Crystal	Space group	System	Method	Remark	Result
4H(a)-TaSe2	-	S-for-Se substitution (SSe) (site 1 of 4), 1 in 24	r2SCAN+D3(BJ)	-	lattice constant a 3.442 Å; lattice constant c 25.62 Å; mean distance from the doped site to its 3 nearest neighbours 2.465 Å; change in volume per atom -0.399 %
MgCdTe2	Cm	-	PET-OMAD-S+D3(BJ) (machine-learned potential)	-	volume 32.5 Å³ per atom
Al4Co8ScZr3	#221	-	HSE12s	-	density of states within about 0.4 eV of the Fermi level 0.384 states/eV per atom; spin polarisation near the Fermi level -15.28 %; largest spin moment on one atom 1.869 μB
La2Ba2SbAs	#63	-	r2SCAN+SOC	-	density of states within about 0.4 eV of the Fermi level 0.959 states/eV per atom; energy of mixing from BaLaSb and BaLaAs in the I4/mmm structure 15.83 meV/atom
Al2AuPtCa	#129	(100) facet, 4.3 Å film	r²SCAN	doubtful	density of states within about 0.2 eV of the Fermi level 0.471 states/eV per atom
Sn6Co4Y	#121	(001) facet, 13.9 Å film	r²SCAN	-	mean distance to the nearest neighbour 2.568 Å; distance between the film's outermost nuclei 13.57 Å; shortest distance between two atoms 2.443 Å
ZnCd4S4Se	#44	(010) facet, 4.1 Å film	HSE03+SOC	-	ionization potential 6.24 eV
V3W3Mo	P-1	-	GGA-PBEsol	-	lowest optical phonon at the zone centre (negative if imaginary) 128.0 cm⁻¹
Al3PtY3Ge2	#189	neutral vacant Ge site (VGe), 27-atom cell, from the pure elements	optPBE-vdW	doubtful: it includes the strain energy of another functional's geometry	defect formation energy 1.97 eV
MAX-phase AlTi2N	-	Si-for-Al substitution (SiAl), 25% Si	LDA (VWN)	-	density of states within about 0.4 eV of the Fermi level 0.451 states/eV per atom
AlGa5InAs7	#160	neutral F interstitial (F(i)), 42-atom cell, from the pure elements	rMS-RPBEl	doubtful: it includes the strain energy of another functional's geometry	defect formation energy -2.15 eV
Co2NiAg	I4/mmm	Pb substituting for Ag, 1 in 9	vdW-DF-C09	doubtful: it includes the strain energy of another functional's geometry	substitution energy 0.34 eV